Calculated properties

1. amorphous InGaZnO4, O atom (bonded to 1 In, 1 Ga and 1 Zn; 2.50 Å from the defect) at an O vacancy holding two H (charge 0; as two H on metals; the missing O was bonded to 2 In, 1 Ga and 1 Zn; nearest metals In at 2.1 Å, Zn at 2.2 Å, Ga at 2.3 Å, In at 2.6 Å and Zn at 3.0 Å): r²SCAN (remark: not checked against measurements; a learned potential made the glass; with the core hole its sign may differ) initial-state O 1s binding-energy shift (relative to its element's mean in the defect-free film) -0.63 eV, initial-state O 1s binding-energy shift (relative to the same atom without the defect) -0.02 eV